Within PBE+D3(BJ), a sheet of Sr2CuO2I2 (remark: doubtful) is found to have a density of states within about 0.2 eV of the Fermi level of 0.137 states/eV per atom.